crystal  case  method  remark  result
cubic SiC (3C, F-43m) with 6.25% of the silicon atoms replaced by thallium (3.0×10²¹ cm⁻³)  without spin-orbit coupling, periodic arrangement of neutral dopant atoms, undoped bulk r2SCAN cell dimensions  LAK on r²SCAN geometries  not checked against measurements; its carriers are neither clearly free nor bound  host-core-aligned shift of the conduction band minimum (CBM) with doping 0.282 eV; remaining spectral weight at the bottom of the conduction band 89 %; CBM weight on Tl 6.0 %; minority-minus-majority spin splitting of the conduction band minimum (CBM) 0.001 eV
P-4m2 Si3Ge with 7.5×10²⁰ Mg atoms/cm³ occupying 2.08% of the Si positions  ordered alloy, periodic neutral dopants, site beside 2 Si and 2 Ge, undoped r2SCAN lattice, site symmetry mm2, no SOC  LAK on r²SCAN geometries  not checked against measurements; its carriers are neither clearly free nor bound  host-core-aligned shift of the conduction band minimum (CBM) with doping 0.059 eV; remaining spectral weight at the bottom of the conduction band 92 %; CBM weight on Mg 0.4 %; minority-minus-majority spin splitting of the conduction band minimum (CBM) 0.021 eV